Calculated properties

Q: What does DFT (r2SCAN) give for diffusion of the interstitial H along the coincidence interface of tetragonal MoSi2(110) with Ti-terminated TiN(111) (matched at 4:9 surface cells, rotated by 0.1°, TiN strained by 0.9% and 0.6%) (remark: this method missed its lab check; an idealized interface)?
A: The energy change on moving the defect from bulk MoSi2 to the boundary (negative if energetically favourable) is -1.34 eV.